With r2SCAN+rVV10, we obtain for the In7GdSe20 (10-2) surface in P1 a surface energy of 0.2 J m-2. Calculations on the Ba5Ge3 (112) surface in I4/mcm with DFT (r2SCAN) yield a surface energy of 0.4 J m-2. With DFT (r2SCAN), we obtain for the monoclinic FeCaO3 (011) surface a surface energy of 1.2 J m-2. With DFT (r2SCAN), we obtain for the Sn2Pd3Rh5 (0001) surface in R-3m a surface energy of 1.2 J m-2. With DFT (r2SCAN), we obtain for the Al3Zn (110) surface in Pm-3m a surface energy of 1.0 J m-2. Calculations on the Nb5Si3 (110) surface in I4/mcm with DFT (r2SCAN) yield a surface energy of 2.6 J m-2. Calculations on the Os3WSc2 (10-10) surface in P-3m1 with DFT (r2SCAN) yield a surface energy of 2.6 J m-2. With r2SCAN+rVV10, we obtain for the Al7As5S3 (310) surface in Pmc21 a surface energy of 0.8 J m-2. Calculations on the CaCdBeSO4F4 (101) surface in Pmma with DFT (r2SCAN) yield a surface energy of 0.5 J m-2. With DFT (r2SCAN), we obtain for the (101) surface of LiTa5Os4 in C2/m a surface energy of 2.8 J m-2. Calculations on the (01-13) surface of Ga23Sn2As11P12 in P3m1 with DFT (r2SCAN) yield a surface energy of 0.8 J m-2. With DFT (r2SCAN), we obtain for the (015) surface of Li2Ta5Ru3Ir3Al2Sn3 in Imm2 (remark: may be polar) a surface energy of 2.2 J m-2. Calculations on the Sn2TlMg2As5 (210) surface in P-4 with r2SCAN+rVV10 (remark: may be polar) yield a surface energy of 0.8 J m-2. Calculations on the (151) surface of Pd5Au4In in Cmmm with DFT (r2SCAN) yield a surface energy of 1.2 J m-2. Calculations on the RhPdTe2 (10-10) surface in P-3m1 with DFT (r2SCAN) yield a surface energy of 0.6 J m-2. Calculations on the (001) surface of GdTiO3 in Pnma with DFT (r2SCAN) yield a surface energy of 1.4 J m-2.